First-principles data

According to rev-vdW-DF2//r2SCAN+rVV10, the reaction Ni(OCH3)* + F* + CH3OH(g) → Ni(OCH3)2* + HF(g) at a top Ni atom (originally bonded to 5 F) on NiF2(110) (1.20 nm² cell) (remark: not checked against measurements) has a reaction energy ΔE for taking up the ligand of 0.05 eV.

At the RPBE//r2SCAN+rVV10 level, the reaction Zr(NMe2)* + F* + Ga(NMe2)3(g) → Zr(NMe2)2* + GaF(NMe2)2(g) at a top Zr atom (originally bonded to 6 F) on amorphous ZrF4 (1.39 nm² cell) (remark: not checked against measurements; a state may be metastable; one site of one small amorphous model) shows a reaction energy ΔE for taking up the ligand of 1.05 eV.

According to RPBE//r2SCAN+rVV10, the reaction Y(SCH3)2* + CH3SH(g) → Y(SCH3)3* + H* (on O) at a top Y atom (originally bonded to 5 O) on clean Y<sub>2</sub>O<sub>3</sub>(111), bixbyite (D5_3) structure (A = 1.94 nm² per surface cell) (remark: not checked against measurements; a state may be metastable) has a reaction energy ΔE for taking up the ligand of -0.60 eV.

At the RPBE//r2SCAN+rVV10 level, the reaction Hf* + F* + Zn(C2H5)2(g) → Hf(C2H5)* + ZnF(C2H5)(g) at a top Hf atom (originally bonded to 6 F) on amorphous form of HfOF<sub>2</sub> (A = 1.39 nm² per surface cell) (remark: not checked against measurements; a state may be metastable; one site of one small amorphous model) shows a reaction energy ΔE for taking up the ligand of 1.25 eV.

At the ωB97M-V//r2SCAN+rVV10 level, the reaction Ba(C2H5)* + F* + C2H6(g) → Ba(C2H5)2* + HF(g) at a top Ba atom (originally bonded to 7 F) on BaF2(111) (1.48 nm² cell) (remark: not checked against measurements) shows a reaction energy ΔE for taking up the ligand of 3.17 eV.

At the ωB97M-V//r2SCAN+rVV10 level, the reaction Sn* + F* + C2H6(g) → Sn(C2H5)* + HF(g) at a top Sn atom (originally bonded to 6 F) on (001) SnF<sub>4</sub> (A = 1.65 nm² per surface cell) (remark: not checked against measurements) shows a reaction energy ΔE for taking up the ligand of -0.10 eV.

According to ωB97M-V//r2SCAN+rVV10, the reaction Al* + F* + HI(g) → AlI* + HF(g) at a top Al atom (originally bonded to 6 F) on sixfold-coordinated site on the α-AlF<sub>3</sub> (01-12) surface (A = 1.92 nm² per surface cell) (remark: not checked against measurements) has a reaction energy ΔE for taking up the ligand of 0.45 eV.

According to HSE06-D3(BJ)//r2SCAN+rVV10, the reaction Si* + F* + H(Me2amd)(g) → Si(Me2amd)* + HF(g) (Me2amd = N,N'-dimethylacetamidinate) at a top Si atom (originally bonded to 3 N and 1 F) on β-Si<sub>3</sub>N<sub>4</sub>(0001) (θ_F = 6.0 nm⁻², θ_NH = 6.0 nm⁻²) (A = 1.50 nm² per surface cell) (remark: not checked against measurements) has a reaction energy ΔE for taking up the ligand of 0.90 eV.

At the HSE06-D3(BJ)//r2SCAN+rVV10 level, the reaction La(OCH3)* + Cl* + CH3OH(g) → La(OCH3)2* + HCl(g) at a top La atom (originally bonded to 8 Cl) on (10-10) LaCl<sub>3</sub> (A = 1.96 nm² per surface cell) (remark: not checked against measurements) shows a reaction energy ΔE for taking up the ligand of 0.61 eV.

At the r2SCAN+rVV10 level, the reaction Zr(NMe2)3* + F* + Ga(NMe2)3(g) → Zr(NMe2)4* + GaF(NMe2)2(g) at a top Zr atom (originally bonded to 6 F) on (-111) surface of β-ZrF<sub>4</sub> (A = 1.80 nm² per surface cell) (remark: not checked against measurements; a state may be metastable) shows a reaction energy ΔE for taking up the ligand of 0.65 eV.

At the rev-vdW-DF2//r2SCAN+rVV10 level, the reaction GaH* + Cl* + H2(g) → GaH2* + HCl(g) at a top Ga atom (originally bonded to 3 N and 2 Cl) on GaN(0001) with 3 Cl per 4 outermost Ga atoms (A = 1.05 nm² per surface cell) (remark: not checked against measurements; a state may be metastable; the polar slab has an unscreened field) shows a reaction energy ΔE for taking up the ligand of 3.81 eV.

According to rev-vdW-DF2//r2SCAN+rVV10, the reaction Zr(py)* + pyridine(g) → Zr(py)2* (py = pyridine) at a top Zr atom (originally bonded to 6 F; already out on the surface, 6.4 Å from its lattice site) on fluorinated (-111) facet of m-ZrO<sub>2</sub> carrying 18.0 F per square nanometre (reconstructed surface, 1.33 nm² cell) (remark: not checked against measurements; crowded by its periodic images; includes a rearrangement of the surface; the surface has many rebuilt forms, and lower ones may exist; the surface is metastable, as it has a lower form) has a reaction energy ΔE for taking up the ligand of -1.59 eV.

According to rev-vdW-DF2//r2SCAN+rVV10, the reaction Ti(SCH3)* + CH3SH(g) → Ti(SCH3)2* + H* (on O) at a top Ti atom (originally bonded to 5 O) on TiO<sub>2</sub> (rutile, P4₂/mnm, clean (110) surface) (A = 1.15 nm² per surface cell) (remark: not checked against measurements; a state may be metastable; sensitive to the slab's thickness) has a reaction energy ΔE for taking up the ligand of -0.28 eV.

At the ωB97M-V//r2SCAN+rVV10 level, the reaction Cd(OCH3)* + F* + CH3OH(g) → Cd(OCH3)2* + HF(g) at a top Cd atom (originally bonded to 7 F) on (111) CdF<sub>2</sub> (A = 1.50 nm² per surface cell) (remark: not checked against measurements; a state may be metastable) shows a reaction energy ΔE for taking up the ligand of 0.33 eV.

According to rev-vdW-DF2//r2SCAN+rVV10, the reaction Sc* + F* + H(Me2amd)(g) → Sc(Me2amd)* + HF(g) (Me2amd = N,N'-dimethylacetamidinate) at a top Sc atom (originally bonded to 6 F) on six-coordinated surface site of ScF<sub>3</sub>(100) (A = 1.62 nm² per surface cell) (remark: not checked against measurements) has a reaction energy ΔE for taking up the ligand of -0.08 eV.

At the HSE06-D3(BJ)//r2SCAN+rVV10 level, the reaction Ni(PEt3)* + PEt3(g) → Ni(PEt3)2* at the added Ni atom (originally bonded to 4 Cl) on NiCl<sub>2</sub>(10-14) carrying one additional NiCl<sub>2</sub> formula unit (A = 1.44 nm² per surface cell) (remark: not checked against measurements; another spin state is close in energy) shows a reaction energy ΔE for taking up the ligand of -1.22 eV.

At the RPBE//r2SCAN+rVV10 level, the reaction Ga* + NMe3(g) → Ga(NMe3)* at a top Ga atom (originally bonded to 5 F) on GaF<sub>3</sub>(01-12) at its fivefold site (A = 2.01 nm² per surface cell) (remark: not checked against measurements) shows a reaction energy ΔE for taking up the ligand of -0.52 eV.

According to HSE06-D3(BJ)//r2SCAN+rVV10, the reaction Mg(CH3COO)* + Cl* + CH3COOH(g) → Mg(CH3COO)2* + HCl(g) at a top Mg atom (originally bonded to 5 Cl) on MgCl2(10-14) (1.56 nm² cell) (remark: not checked against measurements) has a reaction energy ΔE for taking up the ligand of -0.03 eV.

At the r2SCAN+rVV10 level, the reaction La(tfac)2* + Htfac(g) → La(tfac)3* + H* (on O) (tfac = trifluoroacetylacetonate) at a top La atom (originally bonded to 6 O) on bare hexagonal La2O3(0001) (1.20 nm² cell) (remark: not checked against measurements; crowded by its periodic images) shows a reaction energy ΔE for taking up the ligand of -2.15 eV.

According to HSE06-D3(BJ)//r2SCAN+rVV10, the reaction AlCl3* + CH3CN(g) → AlCl3(CH3CN)* at a top Al atom (originally bonded to 3 O) on Al<sub>2</sub>O<sub>3</sub>(0001) (α phase, bare surface) (A = 1.37 nm² per surface cell) (remark: not checked against measurements; a state may be metastable) has a reaction energy ΔE for taking up the ligand of 1.39 eV.

According to RPBE//r2SCAN+rVV10, the reaction Fe* + en(g) → Fe(en)* (en = ethylenediamine) at a top Fe atom (originally bonded to 5 Cl) on FeCl2(10-14) (1.50 nm² cell) (remark: not checked against measurements; its electronic state is in doubt) has a reaction energy ΔE for taking up the ligand of -0.73 eV.

According to rev-vdW-DF2//r2SCAN+rVV10, the reaction Si(Me2amd)* + H(Me2amd)(g) → Si(Me2amd)2* + H* (on O) (Me2amd = N,N'-dimethylacetamidinate) at a top Si atom (originally bonded to 4 O) on amorphous SiO<sub>2</sub> with 1.4 free OH per nm² (A = 1.45 nm² per surface cell) (remark: not checked against measurements; a state may be metastable; another Si also takes a fifth neighbour, which the equation doesn't show; one patch of a glass that a learned potential made; the site is in a strained three-membered ring; the surface is metastable, as it has a lower form) has a reaction energy ΔE for taking up the ligand of -0.22 eV.

At the RPBE//r2SCAN+rVV10 level, the reaction Mg* + CH3CN(g) → Mg(CH3CN)* at a top Mg atom (originally bonded to 5 F) on (110) MgF<sub>2</sub> (A = 1.58 nm² per surface cell) (remark: not checked against measurements) shows a reaction energy ΔE for taking up the ligand of -0.60 eV.

At the HSE06-D3(BJ)//r2SCAN+rVV10 level, the reaction Sr* + F* + HNMe2(g) → Sr(NMe2)* + HF(g) at a top Sr atom (originally bonded to 7 F) on SrF2(111) (1.29 nm² cell) (remark: not checked against measurements) shows a reaction energy ΔE for taking up the ligand of 2.09 eV.

According to HSE06-D3(BJ)//r2SCAN+rVV10, the reaction Y* + F* + SiBr4(g) → YBr* + SiFBr3(g) at a top Y atom (originally bonded to 8 F) on (010) YF<sub>3</sub> (A = 1.66 nm² per surface cell) (remark: not checked against measurements) has a reaction energy ΔE for taking up the ligand of -0.49 eV.

At the rev-vdW-DF2//r2SCAN+rVV10 level, the reaction Hf* + F* + Si(CH3)3(OCH3)(g) → Hf(OCH3)* + SiF(CH3)3(g) at the added Hf atom (originally bonded to 6 F) on HfF<sub>4</sub>(100) carrying one additional HfF<sub>4</sub> formula unit (A = 1.52 nm² per surface cell) (remark: not checked against measurements) shows a reaction energy ΔE for taking up the ligand of -0.33 eV.

According to r2SCAN+rVV10, the reaction Sn(NH2)* + F* + NH3(g) → Sn(NH2)2* + HF(g) at a top Sn atom (originally bonded to 5 O and 1 F) on fluorinated rutile SnO<sub>2</sub>(110) slab with 9.3 surface F per nm² (A = 1.29 nm² per surface cell) (remark: not checked against measurements; a state may be metastable; sensitive to the slab's thickness) has a reaction energy ΔE for taking up the ligand of 2.18 eV.

At the HSE06-D3(BJ)//r2SCAN+rVV10 level, the reaction Sc(Me2amd)2* + H(Me2amd)(g) → Sc(Me2amd)3* + H* (on O) (Me2amd = N,N'-dimethylacetamidinate) at a top Sc atom (originally bonded to 5 O) on clean Sc<sub>2</sub>O<sub>3</sub>(111), bixbyite (D5_3) structure (A = 1.67 nm² per surface cell) (remark: not checked against measurements; a state may be metastable) shows a reaction energy ΔE for taking up the ligand of -0.24 eV.

According to r2SCAN+rVV10, the reaction CrCl2* + F* + HCl(g) → CrCl3* + HF(g) at a top Cr atom (originally bonded to 5 F) on CrF<sub>3</sub>(01-12) at its fivefold site (A = 1.27 nm² per surface cell) (remark: not checked against measurements; a state may be metastable) has a reaction energy ΔE for taking up the ligand of 0.54 eV.

According to rev-vdW-DF2//r2SCAN+rVV10, the reaction Ge(hfac)2* + Hhfac(g) → Ge(hfac)3* + H* (on O) at a top Ge atom (originally bonded to 5 O) on GeO<sub>2</sub> (rutile, P4₂/mnm, clean (110) surface) (A = 1.43 nm² per surface cell) (remark: not checked against measurements; a state may be metastable; crowded by its periodic images; sensitive to the slab's thickness) has a reaction energy ΔE for taking up the ligand of -0.80 eV.

According to rev-vdW-DF2//r2SCAN+rVV10, the reaction InCl3(N2H4)* + N2H4(g) → InCl3(N2H4)2* at a top In atom (originally bonded to 5 O) on clean In<sub>2</sub>O<sub>3</sub>(111), bixbyite (D5_3) structure (A = 1.78 nm² per surface cell) (remark: not checked against measurements; a state may be metastable) has a reaction energy ΔE for taking up the ligand of -1.50 eV.

According to r2SCAN+rVV10, the reaction Cr* + CH3COOH(g) → Cr(CH3COO)* + H* (on O) at a top Cr atom (originally bonded to 5 O) on adsorbate-free Cr<sub>2</sub>O<sub>3</sub>(01-12) (A = 1.32 nm² per surface cell) (remark: not checked against measurements) has a reaction energy ΔE for taking up the ligand of -2.75 eV.